formula  space group  method  volume [Å³/atom]
Nb3MoAs6  Cm  DFT (r2SCAN)  18.8